Calculated properties

DD-PBE0 on HSE06 geometries predicts that the complex formed by B replacing Al and Be replacing Al (BAl–BeAl) in wurtzite AlN (charge 0, spin 1/2, about C1 symmetry, nucleus: N with 1 B at 1.60 Å and 2 Al at 1.95 to 1.96 Å, with the most spin) has a ¹⁴N isotropic hyperfine coupling constant of 26.9 MHz, an axial part b of the ¹⁴N hyperfine interaction (A∥ = a_iso + 2b) of 37.1 MHz, a ¹⁴N NQCC of 4.94 MHz and a net spin within the atom's Voronoi cell of 0.792 electrons.